Mg$_2$O$_4$V (space group Fd$\bar{3}$m), Sc$_\text{V}$, 1 in 4 | DFT (PBEsol) | DOS within ~0.4 eV of E$_F$ 0.281 states/eV per atom | spin polarisation in the vicinity of the Fermi level 85.80 % | total magnetic moment per cell 2 μ_B | maximum spin magnetic moment on a single atom 0.686 μ_B
HfIr$_2$Sc(100) slab (space group I4/mmm), 8.8 Å film | r2SCAN meta-GGA | work function Φ 4.3 eV
Au$_3$Sb$_2$, (0001)-oriented slab, about 8 Å thick, with Cu for the outermost Au | HSE06 hybrid DFT | work function Φ 3.9 eV
Ba$_3$MnN$_3$ (space group P6$_3$/m) | HSE06 hybrid DFT | net magnetic moment μ 0.1 μB/atom
Al$_2$CNNb$_4$ (space group P$\bar{3}$m1), Ta$_\text{Nb}$ (next to 3 C), 1 in 16 | DFT-LDA | DOS within ~0.4 eV of E$_F$ 0.362 states/eV per atom
InPd$_2$RhSn$_2$Y$_3$(010) slab (space group Amm2), 6.6 Å film | r2SCAN meta-GGA (remark: doubtful) | DOS within ~0.2 eV of E$_F$ 0.461 states/eV per atom
CaMoO$_6$Sc$_2$ (space group R3), H$_\text{O}$ (4-fold site), 1 in 24 | r2SCAN meta-GGA (remark: doubtful: the cells may differ in a second way, such as a distortion that only some of them made, so their differences needn't come from the stated change) | energy of substitution 3.7 eV
D019 Ir$_3$W | HSE06 hybrid DFT | DOS within ~0.4 eV of E$_F$ 0.440 states/eV per atom
Y4Zn3Sn (space group R-3m), (10-10) surface, 7.3 Å film | HSEsol | theoretical VBM–CBM gap 0.0 eV
Fe4ZnGa (space group C2/m), (100) surface, 7.0 Å film | r2SCAN meta-GGA (remark: doubtful: the cells may differ in a second way, such as a distortion that only some of them made, so their differences needn't come from the stated change) | net magnetic moment μ 1.7 μB/atom
Ga2AlB2As5 (space group R3m), (11-20) surface, 3.7 Å film | r2SCAN meta-GGA | surface energy σ 0.5 J m⁻²
AgY$_3$Zn$_2$ (space group P$\bar{3}$m1) | DFT (PBEsol) | mean atomic volume 22 Å³ per atom
Ag$_2$Br$_2$SSr$_2$Te (space group Imma) | BEEF-vdW (remark: doubtful: it includes the strain energy of another functional's geometry) | formation enthalpy -1.3 eV per atom
Ga6P2AsSb3 (space group P3m1), Si substituting for Sb (site 2 of 3), 1 in 9 | PET-OMat-S (machine-learned potential) | energy of substitution 0.3 eV
BaSrZrTiO6 (space group F-43m) | PBEsol+U | Debye temperature from elastic constants 591.6 K
DyCd2 (space group P6/mmm), (11-20) surface, 4.9 Å film | DFT (PBEsol) | net magnetic moment μ 1.6 μB/atom